Computed values

Crystal; System; Method; Remark; Result
wet-etch step in which aqueous OH⁻ cleaves the SiC or SiCO model cluster Si(CH2SiH3)2F-CH2SiH3 at the Si-C bond; 3 additional explicit water molecules, 1 M etchant, associative mechanism; ωB97M-V/SMD//B3LYP-D4; this method missed its lab check; "ΔEel(separated reactants → reactant complex) -29.9 kJ mol⁻¹; electronic energy of transition state 1 (silicon–oxygen bond formation) referenced to the infinitely separated reactants -20.2 kJ mol⁻¹; electronic energy of the intermediate (IM, adduct) relative to the separated-reactant asymptote -58.7 kJ mol⁻¹; E_elec(TS2, Si–C breaking and H transfer) − E_elec(separated reactants) 35.9 kJ mol⁻¹; electronic energy of the post-reaction complex with respect to the separated reactants -156.3 kJ mol⁻¹"
aqueous cleavage of the Si-N bond of Si(OH)3-NHSiH3 (a cluster model of silicon nitride) by HO2⁻ (keeping its O-O bond); 3 additional explicit water molecules, 1 M etchant, associative mechanism; ωB97M-V/SMD//B3LYP-D4; this method missed its lab check; "ΔEel(separated reactants → reactant complex) -75.2 kJ mol⁻¹; electronic energy of transition state 1 (silicon–oxygen bond formation) referenced to the infinitely separated reactants -42.4 kJ mol⁻¹; ΔE_elec of the first intermediate (adduct) vs. separated reactants -67.3 kJ mol⁻¹; electronic energy ΔE of the second TS (transfer of H) measured from the separated reactants -29.4 kJ mol⁻¹; electronic energy of the second reaction intermediate (adduct) measured from the reactants at infinite separation -49.4 kJ mol⁻¹; E_elec(TS3, H transfer) − ΣE_elec(isolated reactants) -37.5 kJ mol⁻¹"
Ga–P bond cleavage in Ga(OH)2(H2O)-PH2 (a cluster model of GaP) by OH⁻ in aqueous solution; microsolvated by 6 additional H2O, c(etchant) = 1 mol/L, bond hydrolysis; ωB97M-V/SMD//B3LYP-D4; "this method missed its lab check; includes the metal's uptake of water; the metal may hold too few waters"; "ΔEel(separated reactants → reactant complex) -135.2 kJ mol⁻¹; electronic energy of the first transition state relative to the separated reactants (Ga-P breaks) -35.9 kJ/mol; electronic energy of the intermediate relative to the separated reactants (with the bond broken and no new group other than water on the metal) -44.1 kJ/mol; electronic energy ΔE of the second TS (transfer of H) measured from the separated reactants -38.2 kJ mol⁻¹; electronic energy of the post-reaction complex with respect to the separated reactants -125.9 kJ mol⁻¹"
OH⁻ attack on Ge(SiH3)2F–H (molecular model of SiGe) in water with rupture of the Ge–H bond; 3 additional explicit water molecules, 1 M etchant, associative mechanism; ωB97M-V/SMD//B3LYP-D4; this method missed its lab check; "ΔEel(separated reactants → reactant complex) -32.3 kJ mol⁻¹; ΔEel(separated reactants → TS1, Ge–O formation + 2 H transfers) -26.9 kJ mol⁻¹; electronic energy of the intermediate (IM, adduct) relative to the separated-reactant asymptote -82.0 kJ mol⁻¹; electronic energy of the second transition state relative to the separated reactants (Ge-H breaks and 2 H transfers) 32.5 kJ/mol; electronic energy of the post-reaction complex with respect to the separated reactants -73.0 kJ mol⁻¹"
Si-Si bond cleavage in SiH(SiH3)2-SiH3 (a cluster model of silicon) by HCl in aqueous solution; 1 M pre-complexed etchant, +3 explicit H2O, direct reaction, no adduct formed; ωB97M-V/SMD//B3LYP-D4; this method missed its lab check; "ΔEel(separated reactants → reactant complex) -29.3 kJ mol⁻¹; electronic energy of the transition state relative to the separated reactants (Si-Cl forms, Si-Si breaks and H transfer) 103.2 kJ/mol; electronic energy of the post-reaction complex with respect to the separated reactants -61.4 kJ mol⁻¹"
the aqueous cleavage of the Si-N bond of Si(OPO(OH)2)(OH)2-NHSiH3 (a cluster model of nitride in phosphoric acid) by water (helped by H3PO4); 3 further explicit waters, etchant at 1 mol/L, associative path; ωB97M-V/SMD//B3LYP-D4; this method missed its lab check; "ΔEel(separated reactants → reactant complex) -72.1 kJ mol⁻¹; electronic energy of transition state 1 (silicon–oxygen bond formation) referenced to the infinitely separated reactants -63.5 kJ mol⁻¹; ΔE_elec of the first intermediate (adduct) vs. separated reactants -88.9 kJ mol⁻¹; electronic energy ΔE of the second TS (transfer of H) measured from the separated reactants -81.3 kJ mol⁻¹; electronic energy of the second reaction intermediate (adduct) measured from the reactants at infinite separation -85.9 kJ mol⁻¹; E_elec(TS3, Si–N cleavage) − ΣE_elec(isolated reactants) -71.0 kJ mol⁻¹"
aqueous cleavage of the Si-O bond of Si(OH)2-O in the ring Si(OH)2O(Si(OH)2O)2 (a cluster model of strained SiO2) by water (helped by H3PO4); 3 additional explicit water molecules, 1 M etchant, associative mechanism; ωB97M-V/SMD//B3LYP-D4; this method missed its lab check; "ΔEel(separated reactants → reactant complex) -66.8 kJ mol⁻¹; electronic energy of transition state 1 (silicon–oxygen bond formation) referenced to the infinitely separated reactants -46.4 kJ mol⁻¹; electronic energy of the intermediate (IM, adduct) relative to the separated-reactant asymptote -49.5 kJ mol⁻¹; electronic energy of the second transition state (Si–O bond breaking with 3 hydrogen transfers) with respect to the isolated reactants -9.4 kJ mol⁻¹; electronic energy of the post-reaction complex with respect to the separated reactants -51.9 kJ mol⁻¹"
H2SO4-induced splitting of Ga(OH)2(H2O)-NHGa(OH)2(H2O) (GaN model cluster) at its Ga–N bond under aqueous conditions; 3 more waters included explicitly, 1 mol dm⁻³ etchant with its components already associated, metal first takes up the new ligand; ωB97M-V/SMD//B3LYP-D4; "this method missed its lab check; includes the metal's uptake of water; the metal may hold too few waters; forms with a further bridge, which can be much lower, were left out"; "ΔEel(separated reactants → reactant complex) -111.9 kJ mol⁻¹; electronic energy ΔE of the intact-bond intermediate with a new non-aqua ligand on the metal, measured from the isolated reactants -149.1 kJ mol⁻¹; TS2 electronic energy (Ga-N bond breaks, vs. free reactants) -73.0 kJ mol⁻¹; electronic energy of the post-reaction complex with respect to the separated reactants -151.9 kJ mol⁻¹"